First-principles data

vanadium trialuminide (Al3V) (No. 139), V randomly substituted for Al, D022 structure, 6.2 per 100 lattice sites, or 8% of the Al sites, begun with parallel moments
functional: LDA on PBEsol geometries
average local moment magnitude: 0.00 μ_B
maximum magnitude of the on-site magnetic moment: 0.01 μ_B

FeSi2 (P4/mmm), randomly placed Fe atoms on Si sites, 6.2 per 100 lattice sites, or 9% of the Si sites, begun with parallel moments
functional: DFT (PBEsol)
average local moment magnitude: 0.15 μ_B
maximum magnitude of the on-site magnetic moment: 2.20 μ_B

cobalt (Co) (No. 194), N atoms randomly occupying interstitial sites, defect-to-lattice-site ratio 6.2:100, initial spin moments aligned parallel
functional: LDA on PBEsol geometries
average local moment magnitude: 1.30 μ_B
maximum magnitude of the on-site magnetic moment: 1.66 μ_B